Computed values

When Si substituting for Sc at the Σ5 (310)[001] symmetric tilt grain boundary in L12 Al₃Sc (GB solute coverage = 0.95 atoms nm⁻²) is calculated with r²SCAN, the shortest Si-Al distance is 2.65 Å, the shortest Si-Sc distance is 2.68 Å and the expansion normal to the boundary, relative to the clean one is 0.10 Å.